{"compound": "Cd4Hg4Te3SSe4", "space_group": "R3m", "method": "DFT (PBEsol)", "ΔE_mix vs. R3m CdHgSSe and R3m CdHgTeSe [meV atom⁻¹]": 6.405}